[r2SCAN+rVV10] orthorhombic SnGa2LiBr5 [Cmc21]: Ga 4s orbital occupancy per atom = 1.9, VBM-referenced center of mass of the occupied Ga 4s partial DOS = -3.14 eV, Ga 4p orbital occupancy per atom = 0.9, Sn 5s orbital occupancy per atom = 1.9, VBM-referenced center of mass of the occupied Sn 5s partial DOS = -5.11 eV, Sn 5p orbital occupancy per atom = 1.5
[r2SCAN+U+rVV10] tetragonal CoZnI4 [I41/a]: Zn 3d orbital occupancy per atom = 10, VBM-referenced center of mass of the occupied Zn 3d partial DOS = -6.44 eV, Co 3d orbital occupancy per atom = 7.3, VBM-referenced center of mass of the occupied Co 3d partial DOS = -4.00 eV, I 5p orbital occupancy per atom = 5.5, VBM-referenced center of mass of the occupied I 5p partial DOS = -1.85 eV
[r2SCAN] cubic GaIr2Sc [Fm-3m]: Sc 3d orbital occupancy per atom = 1.9, mean energy of the filled scandium 3d states measured from the Fermi level = -3.48 eV, Ir 5d orbital occupancy per atom = 8.1, mean energy of the filled iridium 5d states measured from the Fermi level = -3.42 eV, Ga 4s orbital occupancy per atom = 1.1, mean energy of the filled gallium 4s states measured from the Fermi level = -8.10 eV
[r2SCAN] monoclinic Mo2V5 [C2/m]: V 3d orbital occupancy per atom = 3.9, mean energy of the filled vanadium 3d states measured from the Fermi level = -1.44 eV, Mo 4d orbital occupancy per atom = 5.5, mean energy of the filled molybdenum 4d states measured from the Fermi level = -2.21 eV
[r2SCAN] tetragonal NiNb4As [P4/mcc]: Nb 4d orbital occupancy per atom = 4.3, mean energy of the filled niobium 4d states measured from the Fermi level = -2.19 eV, Ni 3d orbital occupancy per atom = 8.7, mean energy of the filled nickel 3d states measured from the Fermi level = -2.89 eV, As 4s orbital occupancy per atom = 1.4, mean energy of the filled arsenic 4s states measured from the Fermi level = -12.64 eV
[r2SCAN] tetragonal GaPt2BaSi [P4/nmm]: Ga 4p orbital occupancy per atom = 2.1, mean energy of the filled gallium 4p states measured from the Fermi level = -3.45 eV, Si 3p orbital occupancy per atom = 3.0, mean energy of the filled silicon 3p states measured from the Fermi level = -3.87 eV
[r2SCAN] CeTh3S8 [I4/mmm]: S 3p orbital occupancy per atom = 4.5, VBM-referenced center of mass of the occupied S 3p partial DOS = -1.85 eV
[r2SCAN] MgHf3Zr2N6 [C2/m]: Hf 5d orbital occupancy per atom = 2.2, mean energy of the filled hafnium 5d states measured from the Fermi level = -5.04 eV, Zr 4d orbital occupancy per atom = 2.5, mean energy of the filled zirconium 4d states measured from the Fermi level = -4.08 eV, N 2p orbital occupancy per atom = 4.2, mean energy of the filled nitrogen 2p states measured from the Fermi level = -5.24 eV